Simulation summary

Q: What does DFT-HSE06 give for In3WO7 (Cmcm)?
A: The calculated band gap is 0.00 eV.

Q: What does DFT-r2SCAN give for Cd7In5 (C2/m)?
A: The mean atomic volume is 24.6 Å^3/atom.

Task: estimate the r2SCAN+U+rVV10 result for Bi2CoO3(SO4) (Pbcm).
Answer: ΔHf -1.52 eV per atom

Task: estimate the r2SCAN+rVV10 result for orthorhombic Mg₂Pd₃Au (Cmmm).
Answer: bulk modulus B 134 GPa

Q: What does DFT-r2SCAN give for a (110)-oriented surface of orthorhombic CsErZnSe₃ (Cmcm)?
A: The surface energy is 0.42 J/m^2.

Q: What does r2SCAN+rVV10 give for orthorhombic Li₂Ba₅Sr₄ (Pbam)?
A: The volumetric mass density is 2.90 g cm⁻³, the ΔE vs. competing phases is 15 meV per atom, the atomization energy per atom is 2.02 eV per atom and the density of states at the Fermi level is 0.76 per eV per atom.

Q: What does DFT-r2SCAN give for a (101)-oriented surface of monoclinic V₉Fe₃Ga₄ (Pm)?
A: The surface energy is 2.29 J/m^2.

Task: estimate the DFT-r2SCAN result for orthorhombic La₃Ge₅ (Fdd2).
Answer: hydrogen adsorption energy calculated with the r²SCAN functional -0.318 eV, CO adsorption energy (r2SCAN) -1.17 eV and r2SCAN adsorption energy of H relative to that of CO 0.86 eV

Q: What does DFT-PBEsol give for monoclinic Mo₅C₂ (C2/c)?
A: The bulk modulus B is 304 GPa.

Q: What does DFT-r2SCAN give for monoclinic TlCuPS₃ (P2₁/c)?
A: The ΔHf is -0.44 eV per atom.

Task: estimate the DFT-HSE06 result for Ba4OF6 (P42/nmc).
Answer: calculated band gap 5.07 eV

Task: estimate the r2SCAN+rVV10 result for orthorhombic AgPS (Pnma).
Answer: volumetric mass density 4.63 g cm⁻³, ΔE vs. competing phases 39 meV per atom and atomization energy per atom 3.41 eV per atom